amorphous Si3N4 with 4.3 NH2 and 4.3 NH per nm², HfCl4 adsorbed on a full inhibitor layer of butyltrihydroxysilane (bound by Si(nBu)(OH)3 + NH2* → SiC4H11O3* + NH3; 3.4 per nm²), 1.16 nm² cell, gas at 10 Pa by transition-state theory on ωB97M-V//r2SCAN+rVV10 (remark: not checked against measurements; it binds more strongly between the inhibitors; one patch of a glass that a learned potential made; rates may be too high at low temperature; the slab has a lower form; with estimated vibrations) => log10 θ_mol,eq (fractional, non-reactive) at 250 °C -1.5
methylated amorphous SiO2 (a model of SiOCH), with 2.8 Si-CH3 and 1.4 OH per nm², carrying the product of O-H* + Ru(C6H6)(chd) → O-Ru(C6H6)(chd·H)*, H2 adsorbed, 1.45 nm² cell, gas at 10 Pa by transition-state theory on HSE06-D3(BJ)//r2SCAN+rVV10 (remark: not checked against measurements; one patch of a glass that a learned potential made; the slab may have a lower form) => log10 θ_mol,eq (fractional, non-reactive) at 250 °C -7.7
clean W(110), Mo(CO)6 adsorbed on a full inhibitor layer of 3-hexyne (bound by hexyne → C6H9* + ½ H2; 3.4 per nm²), less one molecule per cell,, A = 1.48 nm², P = 10 Pa by transition-state theory on optB88-vdW//r2SCAN+rVV10 (remark: not checked against measurements; the adsorbed molecule has taken so much charge that it has all but reacted; with estimated vibrations) => log10 θ_mol,eq (fractional, non-reactive) at 250 °C 0.0
amorphous Al2O3 with 7.2 OH/nm², Mo(CO)6 adsorbed on a full inhibitor layer of ethanethiol (bound by EtSH + OH* → C2H5S* + H2O; 4.5 per nm²), less one molecule per cell,, A = 1.11 nm², P = 10 Pa by transition-state theory on ωB97M-V//r2SCAN+rVV10 (remark: not checked against measurements; one patch of a glass that a learned potential made; the slab has a lower form; with estimated vibrations) => log10 θ_mol,eq (fractional, non-reactive) at 250 °C -6.1
clean Mo(110), MoCl5 adsorbed on a full inhibitor layer of methanesulfonic acid (bound by MeSO3H → CH3SO3* + ½ H2; 5.9 per nm²), less one molecule per cell,, A = 1.54 nm², P = 10 Pa by transition-state theory on r2SCAN+rVV10 (remark: not checked against measurements; each molecule is taken to wait as the bound ion; the adsorbed precursor is ionized, so this holds only at about one per cell; the reference layer relaxed to a lower form; with estimated vibrations) => log10 θ_mol,eq (fractional, non-reactive) at 400 °C 0.0
bare amorphous HfO2 surface, MoCl5 adsorbed on a full inhibitor layer of aniline (bound by aniline → C6H6N* + H*; 1.7 per nm²), A = 1.19 nm², P = 10 Pa by transition-state theory on rev-vdW-DF2//r2SCAN+rVV10 (remark: not checked against measurements; one patch of a glass that a learned potential made; with estimated vibrations) => log10 θ_mol,eq (fractional, non-reactive) at 400 °C 0.0
bare Cu(111), Hf(NO3)4 adsorbed, 0.88 nm² cell, gas at 10 Pa by transition-state theory on rev-vdW-DF2//r2SCAN+rVV10 (remark: this method missed its lab check on desorption; the adsorbed molecule has a nearly broken bond) => log10 θ_mol,eq (fractional, non-reactive) at 250 °C -7.7
clean Ru(0001), AlCl3 adsorbed on a full inhibitor layer of butanethiol (bound by BuSH → C4H9S* + ½ H2; 5.7 per nm²), less one molecule per cell,, A = 1.57 nm², P = 10 Pa by transition-state theory on rev-vdW-DF2//r2SCAN+rVV10 (remark: not checked against measurements; with estimated vibrations) => log10 θ_mol,eq (fractional, non-reactive) at 250 °C 0.0